| Compound | System | Theory | Remark | Vacuum level at the polarization's positive face minus that at its negative face [eV] |
|---|---|---|---|---|
| a free-standing (011) film of 8 cation layers cut from polar orthorhombic (Pca21) ZrO2 | polar axis c, with 3 H2O taken up on each face and 1 × (H⁺ taken off on the positive face and H⁺ added on the negative face) per 38 Å² cell | PBEsol on r2SCAN+rVV10 geometries | not checked against measurements; some molecules are loosely bound and turn easily; sensitive to the arrangement of H | -0.74 |